PBEsol on rescaled r2SCAN geometries run on copper dialuminide [I4/mcm], free-standing (110) nanofilm (thickness 0.57 nm), 5-layer slab, Al-terminated on both sides, outermost Al–Al interlayer spacing 1.35 Å before relaxation (remark: not checked against measurements) finished: energy ΔE above the bulk crystal at T = 0 K with Al metal as the reservoir for atoms in excess of stoichiometry = 0.374 eV per atom, nominal-area surface energy γ (0 K, excess atoms at the chemical potential of bulk Al metal) = 1.17 J/m2
r²SCAN run on InGaZnO₄ (amorphous, low density, 4.75 g/cm³), Zn atom (bonded to 4 O; 3.00 Å from the defect) at an O vacancy holding one H (charge -1; as H on metal; the missing O was bonded to 3 In; nearest metals In at 1.6 Å, In at 1.9 Å, In at 2.1 Å, Zn at 3.0 Å and Zn at 3.3 Å) (remark: not checked against measurements; a learned potential made the glass; it may ionize in a larger cell; metals trap two of the electrons, and in HSE06 such forms are almost never as stable as charge +1; without the cell's charged background, about 0.2 eV higher per unit of positive charge; with the core hole its sign may differ) finished: initial-state Zn 1s core-level binding energy shift relative to the Zn average in the defect-free film = -0.01 eV, initial-state Zn 1s core-level binding energy shift relative to the same atom in the defect-free structure = -0.15 eV
optB88-vdW//rev-vdW-DF2 run on HI on Mo(110) with 6.2 preadsorbed I atoms per nm², supercell area of 1.12 nm² (remark: the same calculation in rev-vdW-DF2 missed its lab check on clean surfaces; an adsorbed state may be short-lived) finished: E_ads − E_ads(clean surface), positive if weaker = 0.61 eV
r2SCAN-D4//ωB97X-D3(BJ) run on electron-impact ion-pair formation from gas-phase GeH₃Br giving GeH₂Br⁺ and H⁻ (remark: not checked against measurements) finished: thermodynamic threshold energy at 0 K = 10.66 eV